With r2SCAN+U, we obtain for CuSeO4·H2O in P-1 a per-atom electron population of the occupied O(2p) states of 4.9 and a normalized first moment of the occupied O 2p projected density of states about the VBM of -2.92 eV.
With r2SCAN, we obtain for Ca2Pt6ZnB in R-3m a per-atom electron population of the occupied Pt(5d) states of 9.1, a centre of gravity of the occupied Pt 5d states with respect to the Fermi energy of -2.99 eV, a per-atom electron population of the occupied Zn(3d) states of 10, a centre of gravity of the occupied Zn 3d states with respect to the Fermi energy of -7.13 eV, a per-atom electron population of the occupied B(2p) states of 2.7 and a centre of gravity of the occupied B 2p states with respect to the Fermi energy of -5.15 eV.